{"formula": "TlBa6Te2I3", "sg": "C2/m", "xc": "r²SCAN+rVV10", "mean atomic volume [Å^3/atom]": 44.3}
{"formula": "BaNi(CO3)2", "sg": "R-3", "xc": "r²SCAN+U", "mean atomic volume [Å^3/atom]": 12.3}